Computed values

compound, system, method, remark, work function after adsorption [eV]
"Mo(110), with half a layer of O in threefold hollows (2×1)", "adsorbed product of the step SiMe3(NMe2) → SiMe3* + NMe2*, coverage 0.89 per nm²", r2SCAN on r2SCAN+rVV10 geometries, the product may have lower forms, 3.95
"H/Ru(0001) (1 ML, fcc hollow)", "reacted ClF3 (split into ClF2 (on Ru) and F (on Ru)), at a coverage of 0.99/nm²", r2SCAN on r2SCAN+rVV10 geometries, other products may be lower, 5.74
bare Rh(111), "intact adsorbed WF6, coverage 1.01 per nm²", r2SCAN on r2SCAN+rVV10 geometries, -, 6.34
bare TiN(100), "intact adsorbed WF6, coverage 0.86 per nm²", r2SCAN on r2SCAN+rVV10 geometries, -, 4.81
bare C54-TiSi2(001), "intact adsorbed MoO2Cl2, coverage 0.64 per nm²", r2SCAN on r2SCAN+rVV10 geometries, "the thin slab distorts; the surface is metastable, as it has a lower form; partly dissociated, with a bond stretched by over 18%; at best metastable, as a reacted form is lower", 4.26
clean Ir(111), "intact adsorbed HfCl4, at a coverage of 0.98/nm²", r2SCAN on r2SCAN+rVV10 geometries, -, 5.58
bare RuAl(110), "intact adsorbed ZrCl4, coverage 1.00 per nm²", r2SCAN on r2SCAN+rVV10 geometries, -, 4.92
"bare CoSi2(111), ending in a Si-Co-Si trilayer", "intact adsorbed TaCl5, coverage 0.91 per nm²", r2SCAN on r2SCAN+rVV10 geometries, "at best metastable, as a reacted form is lower", 5.57
clean Al(111), "adsorbed product of the step MoCl4* → MoCl3* + Cl* (earlier: MoCl5 dissociates at its bond to Cl), at a coverage of 0.91/nm²", r2SCAN on r2SCAN+rVV10 geometries, the product may have lower forms, 5.11
clean Cu(111), "intact adsorbed W(CO)6, at a coverage of 1.14/nm²", r2SCAN on r2SCAN+rVV10 geometries, "at best metastable, as a reacted form is lower", 4.77
clean W(110), "reacted O3 (split into 3 × O (on W)), at a coverage of 0.88/nm²", r2SCAN on r2SCAN+rVV10 geometries, other products may be lower, 4.95
pristine NiSi(010) in the Pnma setting with b as the smallest lattice parameter, "intact adsorbed acetic acid, at a coverage of 0.89/nm²", r2SCAN on r2SCAN+rVV10 geometries, "the thin slab distorts; the surface is metastable, as it has a lower form; at best metastable, as a reacted form is lower", 4.47
clean NiAl(110) slab, "reacted Mo(CO)6 (split into C5MoO5 (on Al and Ni) and CO (on Ni)), at a coverage of 1.08/nm²", r2SCAN on r2SCAN+rVV10 geometries, other products may be lower, 5.17